Compound & Space group & Theory & Result \\
\hline
AgInSn & #131 & MS-B86bl & theoretical E$_{g}$ 0.00 eV \\
Ga$_{2}$Sc$_{2}$AlN$_{5}$ & #160 & DD-r2SCANH & theoretical minimum direct energy gap 2.671 eV \\